Crystal, System, Theory, Result
isolated NH₃ molecule on unsupported graphene with a V6 pore (one hexagon removed) lined by 6 N atoms in place of C, in its physisorption well, r²SCAN+rVV10, d(COM–sheet mid-plane) 1.76 Å; lateral offset d∥ of the centre of mass relative to the defect centre 0.12 Å; angle between the line from the molecule's N to the mean of its H and the normal that points away from the sheet 157 degrees; molecular Bader charge -0.02 e; minimum distance between H of the molecule and N of the sheet 2.31 Å; longest N-H bond length in the molecule 1.020 Å
one CO2 molecule on free-standing monolayer h-BN with a triangular nine-atom hole (six B and three N) whose 9 rim atoms each carry one H, in its physisorption well, r²SCAN+rVV10, d(COM–sheet mid-plane) 1.65 Å; lateral offset d∥ of the centre of mass relative to the defect centre 1.80 Å; acute angle between the molecule's axis and the sheet's normal 63 degrees; molecular Bader charge -0.02 e; minimum distance between C of the molecule and N of the sheet 2.99 Å; minimum distance between O of the molecule and H of the sheet 2.50 Å